Q: What does LAK on r²SCAN geometries give for a Zn atom (bonded to 4 O at 1.89 to 2.40 Å) in low-density a-InGaZnO4 model with ρ = 5.53 g·cm⁻³ (defect-free, quenched sample 8) (remark: such values missed their lab check; a learned potential made the glass)?
A: The ⁶⁷Zn quadrupole coupling constant (C_Q) is 41.9 MHz.